Ti2NbIn in P4/mmm
functional: PET-OMat-S (machine-learned potential)
lowest optical phonon at the zone centre (negative if imaginary): 124.0 cm⁻¹

CaReF6 in R-3, +2% biaxial strain in the (11-20) plane
functional: HSE06
lowest optical phonon at the zone centre (negative if imaginary): 23.36 cm⁻¹